Calculated properties

At the r2SCAN+rVV10 level, NbI4 (space group Cc) shows a density of 5.57 g/cm³, an energy above competing phases of 43 meV/atom and a cohesive energy of 3.05 eV/atom. Experimentally, NbI4 (Cmc21) has a density of 5.6 g/cm³.